antiparallel bilayer of boron phosphide on MoS2 with its upper layer shifted 1/6 of the cell's long diagonal from AbA Ac stacking, sites lettered from the bottom, anions in capitals, strained to a common lattice, AbA Ba is at 1/3 by r2SCAN+rVV10 (remark: not checked against measurements) → energy relative to AbA Ba stacking 11.72 meV per unit cell, van der Waals gap (distance between facing atomic planes) 3.629 Å, potential step ΔV (upper minus lower vacuum) 137.5 mV